Computed values

We ran HSE06 ΔSCF on r²SCAN+rVV10 geometries on an Al atom (bonded to 3 C, and to Si of the surface) of intact adsorbed AlEt3 on bare Si(100), with buckled dimers (p(2×2)) (coverage 0.85 per nm²) (remark: its lab check passed, but had no case like this; its calibration, in a metal, may not carry over; at best metastable, as a reacted form is lower) and found that its Al 2p3/2 binding energy (referenced to the vacuum level of the adsorbate-free surface, calibrated to one measured line) is 76.48 eV.
When a surface Al atom (bonded to 6 O; 0.7 Å below the adsorbate-free surface's top heavy atom) beside the adsorbed product of the step SiMe2(NMe2)2 → SiMe2(NMe2)* + NMe2* on clean α-Al2O3(0001) (adsorbate coverage of 0.73 per nm²) is calculated with r²SCAN ΔSCF on r²SCAN+rVV10 geometries (remark: its lab check passed, but had no case like this; its calibration, in a metal, may not carry over; the product may have lower forms), the Al 2p3/2 binding energy (referenced to the vacuum level of the adsorbate-free surface, calibrated to one measured line) is 78.86 eV.